{"compound": "reaction 1/2 [RhCl(CO)2]2(g) + 1/4 N2H4(g) → Rh(s) + 2 CO(g) + 1/4 N2(g) + HCl(g)", "method": "r2SCAN+rVV10//rev-vdW-DF2", "remark": "this method missed its lab check, putting depositions too far uphill", "electronic reaction energy [eV]": 1.73, "reaction free energy with each gas at 1 bar (200 °C) [eV]": -0.15, "reaction free energy with each gas at 1 bar (300 °C) [eV]": -0.49, "reaction free energy with each gas at 1 bar (400 °C) [eV]": -0.83}
{"compound": "reaction MoO2Cl2(g) + CH3OH(g) → Mo(s) + CO2(g) + 2 HCl(g) + H2O(g)", "method": "RPBE//rev-vdW-DF2", "remark": "this method missed its lab check, putting depositions too far uphill", "electronic reaction energy [eV]": 1.47, "reaction free energy with each gas at 1 bar (200 °C) [eV]": 0.15, "reaction free energy with each gas at 1 bar (300 °C) [eV]": -0.09, "reaction free energy with each gas at 1 bar (400 °C) [eV]": -0.33}
{"compound": "reaction Ru(cymene)(tmm)(g) + 28 N2O(g) → Ru(s) + 14 CO2(g) + 10 H2(g) + 28 N2(g)", "system": "cymene: p-cymene, tmm: trimethylenemethane", "method": "r2SCAN+rVV10//rev-vdW-DF2", "remark": "this method missed its lab check, putting depositions too far uphill", "electronic reaction energy [eV]": -64.66, "reaction free energy with each gas at 1 bar (200 °C) [eV]": -82.97, "reaction free energy with each gas at 1 bar (300 °C) [eV]": -86.15, "reaction free energy with each gas at 1 bar (400 °C) [eV]": -89.41}
{"compound": "reaction Ir(CH2CHCHCH2)Cp(g) + 18 H2O(g) → Ir(s) + 9 CO2(g) + 47/2 H2(g)", "method": "optB88-vdW//rev-vdW-DF2", "remark": "this method missed its lab check, putting depositions too far uphill", "electronic reaction energy [eV]": 5.45, "reaction free energy with each gas at 1 bar (200 °C) [eV]": -5.38, "reaction free energy with each gas at 1 bar (300 °C) [eV]": -6.79, "reaction free energy with each gas at 1 bar (400 °C) [eV]": -8.26}